Simulation summary

[r2SCAN+U] CuNiF₅ (Immm): occupation n_3d per Cu atom = 8.6, band center ε_3d − E_VBM of occupied Cu states = -5.13 eV, occupation n_3d per Ni atom = 8.1, band center ε_3d − E_VBM of occupied Ni states = -1.95 eV, occupation n_2p per F atom = 5.7, band center ε_2p − E_VBM of occupied F states = -2.54 eV